## SrCuP (112̄0) (P6̄m2), film thickness 6.1 Å
GGA-PBEsol results
E_surf: 1.07 J m-2

## AgZnGaS₃ (010) (Cm), film thickness 9.5 Å
GGA-PBEsol results
E_surf: 0.40 J m-2

## HfTi₂SiO₈ (100) (Imm2), film thickness 9.6 Å
r²SCAN results
E_surf: 0.97 J m-2

## K4OBr2 (I4/mmm), (100) surface, 12.8 Å film
HSE results
E_surf: 0.18 J m-2